Q: What does HSE06 (relaxed in HSE06) give for interstitial H in amorphous In-Zn oxide (In:Zn = 1:2) (mean over samples) (remark: a learned potential made the glass; not checked against measurements; the RPA puts such levels lower in energy; some of its traps are shallow in r2SCAN, and may ionise in a larger cell)?
A: The energy of the conduction band minimum relative to the (+1/-1) transition level, between each charge state's most favourable site is -0.75 eV.

Q: What does HSE06 on r2SCAN geometries give for interstitial Ni at the Frank partial of interstitial type in Si (space group Fd-3m) (Burgers vector 1/3⟨111⟩, line along ⟨110⟩, fault plane (111), core structure: 5/7 ring, with every atom fourfold, one defect per 15.4 Å of line) (remark: the same calculation in r2SCAN missed its lab check)?
A: The defect–dislocation binding energy at EF = EV + 0.19 eV, positive for attraction is 0.71 eV and the defect–dislocation binding energy at EF = EV + 0.8 eV, positive for attraction is 0.71 eV.

Q: What does HSE06-D3(BJ)//r2SCAN+rVV10 give for the reaction Hf(NMe2)4* → Hf vacancy + Hf(NMe2)4(g) at a top Hf atom (originally bonded to 5 F and 1 O) on amorphous HfO2 with 6.7 F per nm² (1.19 nm² cell) (remark: not checked against measurements; a state may be metastable; one patch of a glass that a learned potential made; the surface is metastable, as it has a lower form)?
A: The etch product desorption energy is 3.76 eV.

Task: estimate the HSE06 result for H_i near the a-Al2O3/a-SiO2 interface (on the a-SiO2 side, 1.5 Å from interface 2, bonds: 1 O at charge +1, 1 Al at charge -1) (remark: one site in one model; the H stays a proton, with its electrons on the stack's own atoms; this method missed its lab check).
Answer: a_iso (27Al, atom with the most spin, q = 0) 499.1 MHz

Task: estimate the PBEsol ΔSCF on r2SCAN+rVV10 geometries result for a C atom (bonded to 3 H and C; one of 2 alike) of gaseous isopropoxodimethylgallium (GaMe2(OiPr)) (single molecule in vacuum) (remark: its lab check passed, but lacked some of these elements).
Answer: C 1s XPS binding energy on the vacuum scale with single-line experimental calibration 290.15 eV and ΔBE(C 1s) vs. gas-phase CH4 (reference C bonded to 4 H) -0.69 eV

Q: What does r²SCAN give for a Zn atom (bonded to 4 O; 3.11 Å from the defect) at an O vacancy holding one H (charge -1; as H on metal; the missing O was bonded to 2 Ga and 1 Zn; nearest metals Zn at 1.2 Å, Ga at 1.8 Å, Ga at 2.2 Å, Zn at 3.1 Å and Zn at 3.6 Å) in amorphous mixed oxide of indium, gallium and zinc in the atomic proportions 1:3:2 (remark: not checked against measurements; a learned potential made the glass; metals trap two of the electrons, and in HSE06 such forms are almost never as stable as charge +1; includes a lasting rearrangement of the glass; without the cell's charged background, about 0.2 eV higher per unit of positive charge; with the core hole its sign may differ)?
A: The Zn 1s binding energy shift without final-state effects, relative to the Zn average in the defect-free film is -0.10 eV and the initial-state Zn 1s core-level shift (CLS) from the same atom's binding energy in the pristine structure is -0.18 eV.

Q: What does PBE0-D3(BJ) give for gaseous AsMe2(NEtMe)?
A: The permanent dipole moment is 0.95 D, the HOMO energy, E_HOMO is -6.05 eV, the calculated E_gap (HOMO-LUMO) is 5.84 eV, the zero-point vibrational energy (ZPVE) is 484.3 kJ mol⁻¹, the S°_298 is 428 J/(mol K) and the calculated harmonic wavenumber of the strongest IR absorption band is 2978 cm⁻¹.

Task: estimate the r2SCAN+rVV10 result for 4H-SiC(0001), with one H on each top Si atom, after adsorbing 24.4 O per nm² (0.98 nm² cell) (remark: a rebuilt layer, which a real surface needn't reach; on the hexagonally stacked one of this polytype's two terraces).
Answer: Q_Bader (mean, before modification) of surface Si that ends up bonded to 1 added O 2.89 e, mean Bader charge of surface Si bonded to 1 added O, after modification 3.02 e, average initial length of the Si–C back bonds left unbroken by the modification, for surface Si atoms that bond to 1 added O 1.885 Å and mean interatomic distance along intact Si–C back bonds in the modified surface, for surface Si binding 1 added O 1.876 Å